DFT results

At the DFT-LDA level, MnPtAs [F-43m] shows a density of states N(E) averaged over approximately E_F ± 0.2 eV of 0.282 states/eV per atom, a mean carrier speed at the Fermi energy of 6.096 10⁵ m/s, a near-E_F spin polarization of 83.98 % and a largest local magnetic moment (spin contribution) of 3.663 μ_B.